the aqueous conversion of [Fe(CN)2(H2O)4]⁺ (octahedral, doublet, ligand bound by 2 C) to [Fe(CN)2(H2O)4]⁺ (octahedral, sextet, ligand bound by 2 C) (ligand, in any protonation state: cyanide) was studied in PBE0-D3(BJ)/SMD//B3LYP-D4 with no outer waters (remark: not checked against measurements), where its standard Gibbs energy change at 25 °C equals -32.0 kJ/mol. the aqueous conversion of [Ce(O2)(H2O)7]²⁺ (tricapped trigonal prismatic, singlet, ligand bound by 2 O) to [Ce(O2)(H2O)6]²⁺ (dodecahedral, singlet, ligand bound by 2 O) (balanced by liquid water; ligand, in any protonation state: peroxide) was studied in ωB97M-V/SMD//B3LYP-D4 with 12 explicit outer waters and a learned potential's vibrations (remark: not checked against measurements; unsure by about 10 kJ/mol), where its standard Gibbs energy change at 25 °C equals 22.0 kJ/mol. Within LC-ωPBE-D3(BJ)/SMD//B3LYP-D4 with no outer waters, the aqueous conversion of [Co(C2H3N3)2(H2O)4]³⁺ (octahedral, singlet, ligand bound by 2 ring N, protonated at ring N ×2) to [Co(C2H3N3)(C2H4N3)(OH)(H2O)3]³⁺ (octahedral, quintet, ligand bound by 2 ring N, protonated at ring N ×3) (balanced by liquid water; ligand, in any protonation state: 1,2,4-triazole) (remark: not checked against measurements) is found to have a standard Gibbs energy change at 25 °C of 67.5 kJ/mol. the aqueous conversion of [SrBr(H2O)7]⁺ (square antiprismatic, singlet) to [SrBr(H2O)6]⁺ (pentagonal bipyramidal, singlet) (balanced by liquid water) was studied in ωB97M-V/SMD//B3LYP-D4 with 12 explicit outer waters and a learned potential's vibrations (remark: not checked against measurements; unsure by about 10 kJ/mol), where its standard Gibbs energy change at 25 °C equals 0.0 kJ/mol. the aqueous conversion of [TaO(HPO4)(OH)3(H2O)]²⁻ (distorted octahedral, singlet, ligand bound by 1 phosphoryl O, protonated at phosphoryl O) to [TaO(HPO4)(OH)3]²⁻ (octahedral, singlet, ligand bound by 2 phosphoryl O, protonated at phosphoryl O) (balanced by liquid water; ligand, in any protonation state: phosphate) was studied in LC-ωPBE-D3(BJ)/SMD//B3LYP-D4 with no outer waters (remark: not checked against measurements), where its standard Gibbs energy change at 25 °C equals 5.7 kJ/mol. the aqueous conversion of [VF3(OH)(H2O)2]⁻ (distorted octahedral, triplet) to [VF3(OH)(H2O)]⁻ (trigonal bipyramidal, triplet) (balanced by liquid water) was studied in PBE0-D3(BJ)/SMD//B3LYP-D4 with no outer waters (remark: not checked against measurements), where its standard Gibbs energy change at 25 °C equals -11.4 kJ/mol. the aqueous conversion of [Ca(C4H5O6)(H2O)7]⁺ (square antiprismatic, singlet, ligand bound by 1 carboxyl O, protonated at alcohol O ×2 and carboxyl O) to [Ca(C4H5O6)(H2O)4]⁺ (capped trigonal prismatic, singlet, ligand bound by 1 alcohol OH and 2 carboxyl O, protonated at alcohol O, carboxyl O and coordinated alcohol O) (balanced by liquid water; ligand, in any protonation state: L-tartrate) was studied in LC-ωPBE-D3(BJ)/SMD//B3LYP-D4 with no outer waters (remark: not checked against measurements), where its standard Gibbs energy change at 25 °C equals -23.5 kJ/mol. Within LC-ωPBE-D3(BJ)/SMD//B3LYP-D4 with no outer waters, the aqueous conversion of [Co(C2H2N3)(C2H3N3)(H2O)4]⁺ (octahedral, quartet, ligand bound by 2 ring N, protonated at ring N) to [Co(C2H2N3)(C2H3N3)(H2O)3]⁺ (trigonal bipyramidal, quartet, ligand bound by 2 ring N, protonated at ring N) (balanced by liquid water; ligand, in any protonation state: 1,2,4-triazole) (remark: not checked against measurements) is found to have a standard Gibbs energy change at 25 °C of 6.3 kJ/mol.